DFT results

[r²SCAN on HSE06 geometries] Si, Ta in an interstitial position, charge +1, spin 1, about C3v symmetry, nucleus: Si with 4 Si at 2.35 to 2.36 Å, 4.52 Å from the atom with the most spin, mean of 3 alike (remark: the ground state is unsure; sensitive to the k-mesh; the isotropic part lacks core polarization): isotropic ²⁹Si hyperfine coupling a = 4.23 MHz, axial ²⁹Si hyperfine coupling b (A∥ = a + 2b) = 0.32 MHz